{"compound": "Ti3Ir4Al", "space_group": "Pmma", "method": "r2SCAN", "imaginary part of the interband dielectric function at 0.5 eV": 55, "imaginary part of the interband dielectric function at 0.75 eV": 31, "imaginary part of the interband dielectric function at 1 eV": 28, "imaginary part of the interband dielectric function at 1.25 eV": 24, "imaginary part of the interband dielectric function at 1.5 eV": 23, "imaginary part of the interband dielectric function at 2 eV": 24}
{"compound": "Sn4Pd3RhBa2", "space_group": "P-4m2", "method": "r2SCAN", "imaginary part of the interband dielectric function at 3 eV": 5.6, "imaginary part of the interband dielectric function at 5 eV": 6.5}
{"compound": "Ga3Pd", "space_group": "Pnma", "method": "r2SCAN", "imaginary part of the interband dielectric function at 0.5 eV": 64, "imaginary part of the interband dielectric function at 0.75 eV": 48, "imaginary part of the interband dielectric function at 1 eV": 43, "imaginary part of the interband dielectric function at 1.25 eV": 39, "imaginary part of the interband dielectric function at 1.5 eV": 35, "imaginary part of the interband dielectric function at 2 eV": 32}
{"compound": "La2Pd3Si2", "space_group": "C2/m", "method": "r2SCAN", "imaginary part of the interband dielectric function at 3 eV": 14, "imaginary part of the interband dielectric function at 5 eV": 7.0}
{"compound": "Al4AuRhSr2", "space_group": "Amm2", "method": "r2SCAN", "imaginary part of the interband dielectric function at 3 eV": 10, "imaginary part of the interband dielectric function at 5 eV": 4.7}
{"compound": "NiAs-type PtSb", "space_group": "P63/mmc", "method": "r2SCAN", "imaginary part of the interband dielectric function at 0.5 eV": 47, "imaginary part of the interband dielectric function at 0.75 eV": 47, "imaginary part of the interband dielectric function at 1 eV": 49, "imaginary part of the interband dielectric function at 1.25 eV": 37, "imaginary part of the interband dielectric function at 1.5 eV": 32, "imaginary part of the interband dielectric function at 2 eV": 17}
{"compound": "InAu4Hf", "space_group": "C2/m", "method": "r2SCAN", "imaginary part of the interband dielectric function at 0.5 eV": 28, "imaginary part of the interband dielectric function at 0.75 eV": 42, "imaginary part of the interband dielectric function at 1 eV": 37, "imaginary part of the interband dielectric function at 1.25 eV": 34, "imaginary part of the interband dielectric function at 1.5 eV": 34, "imaginary part of the interband dielectric function at 2 eV": 29}
{"compound": "AlAu6Sc5", "space_group": "Immm", "method": "r2SCAN", "imaginary part of the interband dielectric function at 0.5 eV": 96, "imaginary part of the interband dielectric function at 0.75 eV": 60, "imaginary part of the interband dielectric function at 1 eV": 37, "imaginary part of the interband dielectric function at 1.25 eV": 20, "imaginary part of the interband dielectric function at 1.5 eV": 12, "imaginary part of the interband dielectric function at 2 eV": 9.5}
{"compound": "In2RhNi2Sc5", "space_group": "P4/mbm", "method": "r2SCAN", "imaginary part of the interband dielectric function at 0.5 eV": 83, "imaginary part of the interband dielectric function at 0.75 eV": 51, "imaginary part of the interband dielectric function at 1 eV": 41, "imaginary part of the interband dielectric function at 1.25 eV": 32, "imaginary part of the interband dielectric function at 1.5 eV": 22, "imaginary part of the interband dielectric function at 2 eV": 16}
{"compound": "ScNbCr4", "space_group": "F-43m", "method": "r2SCAN", "imaginary part of the interband dielectric function at 3 eV": 20, "imaginary part of the interband dielectric function at 5 eV": 9.8}
{"compound": "Ga2Ag7Sr3", "space_group": "R-3m", "method": "r2SCAN", "imaginary part of the interband dielectric function at 3 eV": 3.6, "imaginary part of the interband dielectric function at 5 eV": 4.2}
{"compound": "BiBa2S3", "space_group": "Immm", "method": "r²SCAN+rVV10", "imaginary part of the interband dielectric function at 0.5 eV": 0.00, "imaginary part of the interband dielectric function at 0.75 eV": 0.03, "imaginary part of the interband dielectric function at 1 eV": 0.04, "imaginary part of the interband dielectric function at 1.25 eV": 0.07, "imaginary part of the interband dielectric function at 1.5 eV": 0.47, "imaginary part of the interband dielectric function at 2 eV": 7.6}